Calculated properties

| formula | symmetry | case | method | remark | result | expt. |
|---|---|---|---|---|---|---|
| Ba5Mg4In4 | #2 | neutral point defect H_i, supercell size: 26 atoms | MGGAC | - | density of electronic states g(E) within roughly 0.4 eV on either side of the Fermi level 0.717 states/eV per atom | - |
| MnPd6Ni | #123 | point defect Fe_Ni, 1/4 substitution | DFT (PBEsol) | - | density of electronic states g(E) within roughly 0.4 eV on either side of the Fermi level 1.200 states/eV per atom; spin polarisation of the electronic states near the Fermi level -18.39 %; cell spin magnetic moment 26.67 μ_B; largest on-site spin moment 3.922 μ_B | - |
| ScVF6 | Fm-3m | neutral Sc-on-V antisite, 32-atom cell | LDA+U | - | density of electronic states g(E) within roughly 0.4 eV on either side of the Fermi level 0.249 states/eV per atom; spin polarisation of the electronic states near the Fermi level 100 %; cell spin magnetic moment 6 μ_B; largest on-site spin moment 1.862 μ_B | - |
| Ru2B3 | #194 | point defect Bi_Ru, 1/16 substitution | SOGGA11 | - | density of electronic states g(E) within roughly 0.4 eV on either side of the Fermi level 0.298 states/eV per atom | - |
| HfSi2 | #15 | - | HISS | - | density of electronic states g(E) within roughly 0.4 eV on either side of the Fermi level 0.204 states/eV per atom | - |
| YPtAg | #11 | - | r2SCAN+D3(BJ)+SOC | - | density of electronic states g(E) within roughly 0.4 eV on either side of the Fermi level 0.433 states/eV per atom | - |
| Cr3Se4 | #2 | - | HSE06 hybrid DFT | - | density of electronic states g(E) within roughly 0.4 eV on either side of the Fermi level 0.093 states/eV per atom; largest on-site spin moment 3.262 μ_B | Cr3Se4 (C2/m): ordered moment 4 μB (for Cr, 4.2 K, Cr I site) |
| GdAgCu4 | #216 | neutral point defect H_i, supercell size: 24 atoms | HSE06 hybrid DFT | - | density of electronic states g(E) within roughly 0.4 eV on either side of the Fermi level 0.340 states/eV per atom; spin polarisation of the electronic states near the Fermi level -9.80 %; cell spin magnetic moment 29.27 μ_B | - |
| Ti2TaSb | #131 | neutral point defect Sb_Ta, supercell size: 32 atoms | DFT (PBEsol) | - | density of electronic states g(E) within roughly 0.4 eV on either side of the Fermi level 1.081 states/eV per atom | - |
| MgMnSn | #129 | point defect In_Sn, 1/8 substitution | DFT (PBEsol) | - | density of electronic states g(E) within roughly 0.4 eV on either side of the Fermi level 0.659 states/eV per atom; spin polarisation of the electronic states near the Fermi level -23.65 %; cell spin magnetic moment 19.03 μ_B; largest on-site spin moment 2.586 μ_B | - |
| MgY2CoC | #123 | - | r2SCAN meta-GGA | - | density of electronic states g(E) within roughly 0.4 eV on either side of the Fermi level 0.553 states/eV per atom | - |
| Ti3Ir4In | #123 | point defect Hg_In, 1/4 substitution | BLYP | - | density of electronic states g(E) within roughly 0.4 eV on either side of the Fermi level 0.672 states/eV per atom | - |
| Ga2Al6N7P | #156 | neutral point defect Va_N (site 6 of 7), supercell size: 48 atoms | r2SCAN+SOC | - | density of electronic states g(E) within roughly 0.4 eV on either side of the Fermi level 0.102 states/eV per atom | - |
| Y3ZrIr8 | #8 | - | DFT (PBEsol) | doubtful: the average over energy may be far from the value at the Fermi level itself, and can even change the other way | density of electronic states g(E) within roughly 0.4 eV on either side of the Fermi level 0.737 states/eV per atom | - |
| SrAg8Ga4 | #12 | neutral point defect Va_Ag (10-fold site), supercell size: 26 atoms | r2SCAN meta-GGA | - | density of electronic states g(E) within roughly 0.4 eV on either side of the Fermi level 0.308 states/eV per atom | - |
| Ti4ZnN3 | #194 | - | DFT-LDA | - | density of electronic states g(E) within roughly 0.4 eV on either side of the Fermi level 0.490 states/eV per atom | - |
| MnRu5 | #10 | - | TASK | - | density of electronic states g(E) within roughly 0.4 eV on either side of the Fermi level 0.918 states/eV per atom; spin polarisation of the electronic states near the Fermi level 6.82 %; largest on-site spin moment 3.573 μ_B | - |
| InGa4PSb4 | #160 | neutral point defect Ga_i, supercell size: 30 atoms | HSE06 hybrid DFT | - | density of electronic states g(E) within roughly 0.4 eV on either side of the Fermi level 0.165 states/eV per atom | - |
| LaNi4Si | Cmmm | - | MS0 | - | density of electronic states g(E) within roughly 0.4 eV on either side of the Fermi level 0.593 states/eV per atom | - |
| Pd2AgSn | #225 | - | MS-PBEl | - | density of electronic states g(E) within roughly 0.4 eV on either side of the Fermi level 0.389 states/eV per atom | - |
| ScPd5Ge2 | #71 | - | HSE06 hybrid DFT | - | density of electronic states g(E) within roughly 0.4 eV on either side of the Fermi level 0.328 states/eV per atom | - |
| Ta5Nb3C8 | #166 | point defect N_C (site 1 of 4), 12.5% N-doped | HSE06 hybrid DFT | - | density of electronic states g(E) within roughly 0.4 eV on either side of the Fermi level 0.278 states/eV per atom | - |
| TaW8 | I4/mmm | - | r2SCAN meta-GGA | doubtful | density of electronic states g(E) within roughly 0.4 eV on either side of the Fermi level 0.414 states/eV per atom | - |
| TaCrAlC | #187 | neutral point defect Va_Al (next to 6 Al and 6 Ta), supercell size: 32 atoms | HSE06 hybrid DFT | - | density of electronic states g(E) within roughly 0.4 eV on either side of the Fermi level 0.282 states/eV per atom; spin polarisation of the electronic states near the Fermi level 17.72 %; largest on-site spin moment 2.101 μ_B | - |
| G-phase MnAl12 | - | point defect Co_Mn, 1/4 substitution | r2SCAN+rVV10 | - | density of electronic states g(E) within roughly 0.4 eV on either side of the Fermi level 0.281 states/eV per atom | - |
| CrNi3 | #123 | point defect Co_Ni (next to 12 Ni), 1/27 substitution | DFT (PBEsol) | - | density of electronic states g(E) within roughly 0.4 eV on either side of the Fermi level 1.427 states/eV per atom; spin polarisation of the electronic states near the Fermi level -11.93 %; largest on-site spin moment 1.613 μ_B | - |
| Ca6AgGa5 | #65 | - | r2SCAN meta-GGA | - | density of electronic states g(E) within roughly 0.4 eV on either side of the Fermi level 0.446 states/eV per atom | - |
| Ca2AgZn3Sn4 | #115 | neutral point defect Va_Sn (site 1 of 3), supercell size: 30 atoms | r2SCAN+rVV10 | doubtful: a label or description may not fit the structure that was computed | density of electronic states g(E) within roughly 0.4 eV on either side of the Fermi level 0.327 states/eV per atom | - |
| Mg5Sc4 | #139 | point defect In_Mg (next to 8 Mg and 4 Sc), 20% In-doped | DFT (PBEsol) | - | density of electronic states g(E) within roughly 0.4 eV on either side of the Fermi level 0.931 states/eV per atom | - |
| Sc4TiAs5 | I4/m | neutral Sc vacancy, 40-atom cell | HSE06 hybrid DFT | - | density of electronic states g(E) within roughly 0.4 eV on either side of the Fermi level 0.151 states/eV per atom | - |
| Hf4BN2 | #63 | - | BEEF-vdW | - | density of electronic states g(E) within roughly 0.4 eV on either side of the Fermi level 0.376 states/eV per atom | - |
| Ta2CrCo | #123 | - | r2SCAN meta-GGA | - | density of electronic states g(E) within roughly 0.4 eV on either side of the Fermi level 0.833 states/eV per atom | - |